Computed values

MgSrGe3 [Cmcm, orthorhombic], (0 0 1)-oriented surface, 4.0 Å thick film | HSEsol | calculated band gap 0.00 eV
Zn5ZrMg4 [P4/mmm, tetragonal] | PET-OMat-S (machine-learned potential) | C44 45.64 GPa | Poisson's ratio ν_H in the Hill approximation 0.337
PdAg [P-6m2], (11-20) surface, 8.4 Å film | DFT (PBEsol) | surface formation energy 1.61 J m-2
Zn3K2O4 [C2/c, monoclinic], neutral O vacancy defect (site 1 of 2), 36-atom supercell | HSE06 hybrid DFT | calculated widest gap in the density of states around E_F 2.693 eV | calculated E_LUMO − E_HOMO 2.693 eV
YLaSbO2 [I4mm, tetragonal], C replacing O, 1/10 substitution | HSE06 hybrid DFT (remark: doubtful: it includes the strain energy of another functional's geometry) | substitutional energy 9.36 eV
FeAs4 [C2/m, monoclinic], C replacing As (next to 3 As and 1 Fe), 1/24 substitution | r²SCAN+rVV10 | substitutional energy 3.18 eV
MgSi2O5 [Cmcm, orthorhombic] | MS0 | harmonic mean of the directional hole effective masses 2.817 m_0
Ta2SrO6 [P-31m, trigonal] | HISS | calculated minimum direct energy gap 6.925 eV; vs measured: Ta2SrO6 (orthorhombic, Pnma): band gap 4.4 eV
IrLaGe [P213, cubic] | DFT (PBEsol) | compression modulus 114 GPa
ordered In0.5Ga0.5N [Amm2, orthorhombic], neutral N vacancy defect (site 3 of 5), 32-atom supercell, referenced to the pure elements | HSE06 hybrid DFT (remark: doubtful: it includes the strain energy of another functional's geometry) | E_f 1.92 eV
Pd6Pt2V [Fmmm, orthorhombic], Co replacing Pt, 1/6 substitution | PET-OMat-S (machine-learned potential) | substitutional energy 0.43 eV
GaZnIr2 [P4/mmm, tetragonal], (1 1 0)-oriented surface, 8.5 Å thick film | HISS (remark: doubtful: it includes the strain energy of another functional's geometry) | surface formation energy 2.25 J m-2
CoFeSn2Zr2 [P4212, tetragonal] | DFT (PBEsol) | cell volume per atom 17.3 Å³/atom
CuPd2Hf [P4/mmm, tetragonal], neutral Pd vacancy defect, 32-atom supercell | r2SCAN meta-GGA | mean outward relaxation of the nearest neighbours around the defect -0.042 Å | maximum host-atom displacement 0.054 Å
Ti2HfSi2 [P4/mbm, tetragonal], neutral C interstitial defect, 30-atom supercell | r2SCAN meta-GGA | DOS near E_F (about ±0.4 eV) 0.582 states/eV per atom
ordered ZnS0.5Se0.5 [Cm, monoclinic], neutral Zn vacancy defect (site 2 of 6), 24-atom supercell, referenced to the pure elements | MACE-MPA-0 (machine-learned potential) | E_f 2.94 eV